Calculated properties

CdIn2Sn2 (P-3m1) was studied in r2SCAN+rVV10, from the optical spectrum, where its intraband plasma frequency equals 8.46 eV. Within DFT-PBE, Li2LaSb (Fm-3m) is found to have a mass per unit volume of 5.39 g cm⁻³, a decomposition energy ΔEd (compound minus competing phases) of 150 meV per atom, a cohesive energy per atom of 3.06 eV/atom and an electronic density of states at the Fermi level N(EF) of 0.48 per eV per atom. LiAl3 (I4/mmm) was studied in isotropic Eliashberg theory in r2SCAN, where its superconducting critical temperature Tc (isotropic Migdal–Eliashberg, r2SCAN) equals 1.8 K. RbPbBO3 (P3) was studied in DFT-r2SCAN, where its total magnetic moment per atom equals 0.00 μB per atom. Within PBE0, Ac2MgThO6 (P21/c) is found to have a PBE0 band gap of 6.27 eV. Mg2AlB6 (P6/mmm) was studied in PBEsol with the coupling to phonons, where its Sommerfeld constant γ equals 4.92 mJ/(mol K²). Within r2SCAN+rVV10, Ra3SnSeS3 (R3m) is found to have an atomic volume of 35.2 Å³/atom. Within r2SCAN+rVV10, HgGa4As4Se (R3m) is found to have a largest principal effective mass of holes of 1.37 mₑ, an energy separation between the highest and second-highest valence bands at the VBM k-point of 0.00 eV, a smallest splitting between the lowest and next conduction bands near the conduction band minimum of 0.53 eV, a smallest energy separation to the next band among states near the valence band maximum of 0.00 eV, an averaged effective mass of the heavier carrier type (electron or hole) of 0.44 mₑ and a contrast between the preferred directions of electrons and holes of 3.6.